First-principles data

Sr$_{8}$Rh$_{5}$ (110) [Pm-3m, #221], top layer Sr$_{4}$Rh$_{3}$, then Sr$_{4}$Rh$_{2}$ and, on the other side, top layer Sr$_{4}$Rh$_{2}$, then Sr$_{4}$Rh$_{3}$ by r²SCAN → mean surface energy γ 0.68 J m⁻², mean direction-averaged surface stress (tensile positive) 0.7 N/m
SrAu$_{6}$In$_{4}$ (10-10) [P-6, #174], top layer Au, then Au and In and, on the other side, top layer Au, then In, In, Au, Au and Sr by r²SCAN → mean surface energy γ 0.65 J m⁻², mean direction-averaged surface stress (tensile positive) 0.2 N/m
CuPt-ordered In2SbAs [R3m], (10-11) surface, ending in Sb over In and, on the other side, ending in In over As by r2SCAN+rVV10 → mean surface energy γ 0.68 J m⁻², mean direction-averaged surface stress (tensile positive) 0.7 N/m
HfRh$_{4}$Zn$_{3}$ (100) [P4/mmm, #123], top layer HfRh$_{2}$Zn, then Rh$_{2}$Zn$_{2}$ and, on the other side, top layer Rh$_{2}$Zn$_{2}$, then HfRh$_{2}$Zn by r²SCAN → mean surface energy γ 2.00 J m⁻², mean direction-averaged surface stress (tensile positive) 2.4 N/m